DFT results

| Formula | Space group | Functional | Result |
|---|---|---|---|
| SnRhZr | Pnma | DFT (r2SCAN) | total magnetic moment per atom 0.0 μ_B/atom |
| Li2PtSb | F-43m | DFT (r2SCAN) | formation energy per atom -0.7 eV/atom |